DFT results

| Crystal | Case | Theory | Remark | Quadrupole coupling C_Q of ⁷¹Ga [MHz] |
|---|---|---|---|---|
| amorphous In-Ga-O with In:Ga = 2:1 | Ga atom (bonded to 4 O; 3.19 Å from the defect) at an O vacancy holding one H (charge +1; as H on metal; the missing O was bonded to 1 In and 2 Ga; nearest metals In at 1.6 Å, Ga at 1.9 Å, Ga at 3.2 Å, In at 3.2 Å and Ga at 3.3 Å) | LAK on r2SCAN geometries | such values missed their lab check; a learned potential made the glass; includes a lasting rearrangement of the glass | -21.0 |